| Compound | Symmetry | Case | Theory | Remark | Result | experiment |
|---|---|---|---|---|---|---|
| Cu3Sn | P63/mmc, no. 194 | (0001) slab, 6.4 Å thick film | PBEsol | doubtful | DOS near E_F (about ±0.2 eV) 0.389 states/eV per atom | - |
| HfTi2 | C2/m, no. 12 | (100) slab, 7.3 Å thick film | BLYP | doubtful: it includes the strain energy of another functional's geometry | surface formation energy 1.43 J m⁻² | - |
| TaGe2 | P3212 | - | r2SCAN | - | cell length a 4.973 Å; cell parameter along the c axis 6.743 Å | - |
| Au2Ga2In | P63/mmc, no. 194 | neutral gold-on-indium antisite (AuIn), 30-atom supercell, referenced to the pure elements | optB86b-vdW | doubtful: it includes the strain energy of another functional's geometry | formation enthalpy 0.67 eV | - |
| Mg3O4Zn | P3m1, no. 156 | (11-20) slab, 6.6 Å thick film | r2SCAN+D4 | doubtful: it includes the strain energy of another functional's geometry | surface formation energy 1.47 J m⁻² | - |
| ScInGe2O7 | C2 | - | MACE-MPA-0 (machine-learned potential) | - | V/N 13.2 A^3/atom | - |
| MoSi6VW | Fmm2, no. 42 | (100) slab, 6.7 Å thick film | PBEsol | - | workfunction 4.31 eV | - |
| O5TaV | P21/m, no. 11 | nitrogen-for-oxygen substitution (N_O) (site 2 of 5), doped with 5% nitrogen | HSE06 | - | calculated maximum bandgap in the neighbourhood of the Fermi energy 1.431 eV; calculated HOMO-LUMO gap 1.431 eV; cell spin magnetic moment 1 Bohr magnetons; highest spin magnetic moment among all atomic sites 0.544 Bohr magnetons | - |
| Cl4MgZn | C2/m, no. 12 | bismuth-for-magnesium substitution (BiMg), biaxial strain: +1.6%, strain plane: (100) ({0001} in the hexagonal basis), doping level: 1 in 6 | r2SCAN+rVV10 | - | cell spin magnetic moment 1 Bohr magnetons; highest spin magnetic moment among all atomic sites 0.301 Bohr magnetons | - |
| Lu3O6Y | R3, no. 146 | - | PBE | doubtful: it includes the strain energy of another functional's geometry | formation energy per atom -3.51 eV/atom | - |
| AlGaO3 | R3c, no. 161 | mercury-for-gallium substitution (HgGa), 1 out of 8 | PBE | - | energy of substitution 6.27 eV | - |
| zinc-blende InSb | F-43m | - | PBE | - | cell length a 6.636 Å | a = 6.479 Å (298 K) |